First-principles data

r²SCAN+rVV10 predicts that spinel CdLu2Se4 (at T = 300 K) has a phonon frequency at which cumulative κ_lat reaches 50% of the total of 24 cm^-1 and a phonon frequency at which cumulative κ_lat reaches 90% of the total of 67 cm^-1.

r²SCAN + SOC gives p-type transport in monoclinic BiYS3 (P21/m, no. 11) an absolute Seebeck coefficient S(T = 300 K) at doping level N = 1e+18 cm⁻³ of 484 uV/K, an absolute Seebeck coefficient S(T = 300 K) at doping level N = 1e+19 cm⁻³ of 287 uV/K, an absolute Seebeck coefficient S(T = 300 K) at doping level N = 1e+20 cm⁻³ of 110 uV/K and an absolute Seebeck coefficient S(T = 300 K) at doping level N = 1e+21 cm⁻³ of 31 uV/K.

DFT-r2SCAN predicts that YAlO3 (Pnma) has an a-axis thermal pressure coefficient at 300 K of 3.2 MPa/K, a thermal pressure slope ∂P_th/∂T along b at 300 K of 4.7 MPa/K and a c-axis thermal pressure coefficient at 300 K of 5.0 MPa/K.

DFT-r2SCAN gives monoclinic YAs3O9 (Cc, no. 9) a largest component of the Pockels tensor of 1.90 pm/V, a largest product of the cubed refractive index and the Pockels coefficient of 8.78 pm/V and a largest n³r divided by the dielectric constant along the field of 1.31 pm/V.

DFT-r2SCAN predicts that Ba2InRuO6 (P-3m1) (remark: has imaginary modes) has a largest imaginary phonon frequency of -80 cm^-1 and a phonon cut-off frequency ν_max of 796 cm^-1.

DFT-r2SCAN predicts that trigonal AuPtSc2Ge2 (P3m1, no. 156) has a resistivity ρ_a at T = 300 K of 23 μΩ·cm and a resistivity ρ_c at T = 300 K of 32 μΩ·cm.

DFT-r2SCAN gives CaSnV2O8 (C2/m) a centre of the most intense infrared absorption band of 715 cm^-1, a maximum IR mode intensity of 3246 km/mol, a total integrated IR intensity of 10148 km/mol and a frequency of the highest polar LO mode of 1016 cm^-1.

DFT-r2SCAN gives cubic RuTaAs (F-43m, no. 216) a mean Ta on-site force constant of 261 N/m, a mean Ru on-site force constant of 284 N/m and a mean As on-site force constant of 173 N/m.